r²SCAN predicts that MoIrGe2 (P21) (-0.8% biaxial strain in the (001) plane) has a lattice parameter a of 4.893 Å, a length of lattice vector b of 4.802 Å, a cell length c of 5.166 Å, a volumetric mass density of 11.86 g cm⁻³, an average nearest-neighbor distance ⟨d$_{NN}$⟩ of 2.472 Å and a shortest center-to-vertex distance in the Mo coordination polyhedron of 2.499 Å.

GGA-PBE predicts that monoclinic Pb$_6$SeTe$_5$ (C2/m, #12) has a lattice parameter a of 23.88 Å, a length of lattice vector b of 4.601 Å, a cell length c of 7.961 Å, a volumetric mass density of 7.889 g cm⁻³, an average nearest-neighbor distance ⟨d$_{NN}$⟩ of 3.219 Å and a lattice angle β of the conventional cell of 109.4 °.

MACE-MPA-0 (machine-learned potential) predicts that wolframite-type iron(II) tungstate ([100], [010] shear strain component = +1.5%) has an energy difference ΔE with respect to the unstrained lattice of 0.229 meV/atom and a stress in shear of 0.406 GPa.

rev-vdW-DF2 predicts that Sn4S3Se5 (Cm) (-4.5% biaxial strain in the (010) plane) has a lattice parameter a of 23.81 Å, a length of lattice vector b of 3.903 Å, a cell length c of 6.279 Å, a volumetric mass density of 5.696 g cm⁻³, an average nearest-neighbor distance ⟨d$_{NN}$⟩ of 2.606 Å and a shortest center-to-vertex distance in the S coordination polyhedron of 2.548 Å.

PET-OMat-S (machine-learned potential) gives coesite (SiO2) (C2/c) (+1.5% biaxial strain in the (001) plane) an energy difference ΔE with respect to the unstrained lattice of 3.438 meV/atom and an avg. in-plane stress (+ = tension) of 3.094 GPa.

RPBE predicts that tetragonal MnFe$_2$Ni$_9$ (P4/mmm, #123) ((001)-plane biaxial strain: +1.5%) has a net spin moment of 1.2 μB per atom.

PET-MAD-S 1.6 (machine-learned potential) gives rhombohedral HfSSe (R3m, #160) (+2% axial strain in the [1$\bar{1}$00] direction) a mean atomic volume of 25 Å³ per atom.

PET-OMat-S (machine-learned potential) gives monoclinic Ge$_3$Si$_3$N$_8$ (Pm, #6) ((100)-plane biaxial strain: -1.5%) an energy difference ΔE with respect to the unstrained lattice of 6.235 meV/atom and an avg. in-plane stress (+ = tension) of -5.801 GPa.